First-principles data

CaFe2B2 (I4/mmm), at p = 2 GPa
functional: SCAN
mean density of states in a window of roughly ±0.2 eV centred on E_F: 0.401 states/eV per atom
spin polarization near E_F: -58.87 %
maximum atom-resolved spin moment: 1.157 Bohr magnetons

Zr2Ti2Ag (Cmmm)
functional: DFT (LDA)
mean density of states in a window of roughly ±0.2 eV centred on E_F: 1.164 states/eV per atom

TaRh (P4/mmm)
functional: DFT (r2SCAN)
mean density of states in a window of roughly ±0.2 eV centred on E_F: 0.716 states/eV per atom
mean Fermi speed: 6.551 10⁵ m/s
G_VRH: 86.39 GPa
isotropic Young's modulus in the Voigt–Reuss–Hill (VRH) scheme: 233.1 GPa
elastic constant C11: 410.1 GPa
elastic constant C12: 162.4 GPa

Co2NiSi2 (R3m)
functional: DFT-PBEsol
mean density of states in a window of roughly ±0.2 eV centred on E_F: 0.479 states/eV per atom
G_VRH: 84.62 GPa
isotropic Young's modulus in the Voigt–Reuss–Hill (VRH) scheme: 225.4 GPa
elastic constant C11: 428.1 GPa
elastic constant C12: 194.1 GPa
elastic constant C13: 120.4 GPa

Co5AlCu (I4mm), (001) in-plane biaxial strain of -0.8%
functional: hybrid DFT (HSE06)
remark: doubtful: the run may have ended in a false, metastable or unconverged electronic or spin state
mean density of states in a window of roughly ±0.2 eV centred on E_F: 0.269 states/eV per atom
spin polarization near E_F: -19.73 %
maximum atom-resolved spin moment: 2.062 Bohr magnetons
energy difference ΔE with respect to the unstrained lattice: 0.993 meV atom⁻¹
mean in-plane stress σ_∥ (positive = tensile): -1.542 GPa

YRu2NiGa4 (R-3m)
functional: r²SCAN+rVV10
mean density of states in a window of roughly ±0.2 eV centred on E_F: 0.491 states/eV per atom

Hf2TiCrN4 (Pmm2), (100) in-plane biaxial strain of +1.6%
functional: DFT (r2SCAN)
mean density of states in a window of roughly ±0.2 eV centred on E_F: 0.365 states/eV per atom
spin polarization near E_F: -4.61 %
maximum atom-resolved spin moment: 2.810 Bohr magnetons

Ti3Si (Fm-3m)
functional: HISS
mean density of states in a window of roughly ±0.2 eV centred on E_F: 0.274 states/eV per atom
spin polarization near E_F: -34.48 %
maximum atom-resolved spin moment: 1.693 Bohr magnetons

YRh3B (Pm-3m), fixed ScRh3B cell
functional: DFT (r2SCAN)
mean density of states in a window of roughly ±0.2 eV centred on E_F: 0.623 states/eV per atom

Pd4Ag5 (Immm), -1.5% biaxial strain in the (100) plane
functional: hybrid DFT (HSE06)
mean density of states in a window of roughly ±0.2 eV centred on E_F: 0.226 states/eV per atom
mean in-plane stress σ_∥ (positive = tensile): -2.940 GPa

SrHg2Sn2 (P2_1/m)
functional: hybrid DFT (HSE06)
mean density of states in a window of roughly ±0.2 eV centred on E_F: 0.214 states/eV per atom

Mg6ZnGa2 (P-62m)
functional: MS1
mean density of states in a window of roughly ±0.2 eV centred on E_F: 0.453 states/eV per atom

Lu2SbO2 (I4/mmm)
functional: WC
mean density of states in a window of roughly ±0.2 eV centred on E_F: 0.124 states/eV per atom

CoNiInSb (Pmn21)
functional: DFT (LDA)
mean density of states in a window of roughly ±0.2 eV centred on E_F: 0.687 states/eV per atom

Au5Zn3 (P4/mmm), at p = 5 GPa
functional: DFT (LDA)
mean density of states in a window of roughly ±0.2 eV centred on E_F: 0.239 states/eV per atom

Ni2In3 (P-3m1)
functional: DFT-PBEsol
mean density of states in a window of roughly ±0.2 eV centred on E_F: 0.327 states/eV per atom

Ag2CeN2 (P-3m1), +2.4% biaxial strain in the (0001) plane
functional: DFT (LDA)
mean density of states in a window of roughly ±0.2 eV centred on E_F: 0.123 states/eV per atom

Ag3InSnBi (R3), +1.5% [0001]/[1-100] shear strain
functional: DFT (LDA)
mean density of states in a window of roughly ±0.2 eV centred on E_F: 0.365 states/eV per atom

U2N3 (P-3m1)
functional: DFT (r2SCAN)
mean density of states in a window of roughly ±0.2 eV centred on E_F: 0.492 states/eV per atom
spin polarization near E_F: 100 %
maximum atom-resolved spin moment: 1.252 Bohr magnetons

HfZr3Sb2P2 (P3m1), (10-10) in-plane biaxial strain of -1.5%
functional: r²SCAN+SOC
mean density of states in a window of roughly ±0.2 eV centred on E_F: 0.232 states/eV per atom

chromium(II) sulfide (P6_3/mmc), (0001) in-plane biaxial strain of -1.2%
functional: WC
mean density of states in a window of roughly ±0.2 eV centred on E_F: 0.624 states/eV per atom
mean Fermi speed: 3.129 10⁵ m/s
maximum atom-resolved spin moment: 2.301 Bohr magnetons
experimental value: unstrained CrS (monoclinic, C2/c): ordered moment 3.4 μB (for Cr, neutron diffraction)

Ba2InBi5 (I4mm), under uniaxial strain of -3.6% in the [110] direction
functional: DFT-PBEsol
mean density of states in a window of roughly ±0.2 eV centred on E_F: 0.579 states/eV per atom
energy difference ΔE with respect to the unstrained lattice: 4.169 meV atom⁻¹
uniaxial stress σ (positive in tension): -1.086 GPa

CaYSe2 (P6_3/mmc)
functional: WC
mean density of states in a window of roughly ±0.2 eV centred on E_F: 0.378 states/eV per atom

Ni2Cu (P-3m1), (0001) in-plane biaxial strain of +0.75%
functional: revTPSS
mean density of states in a window of roughly ±0.2 eV centred on E_F: 1.244 states/eV per atom
mean Fermi speed: 2.669 10⁵ m/s
spin polarization near E_F: -69.22 %
maximum atom-resolved spin moment: 0.494 Bohr magnetons
energy difference ΔE with respect to the unstrained lattice: 1.172 meV atom⁻¹
mean in-plane stress σ_∥ (positive = tensile): 3.241 GPa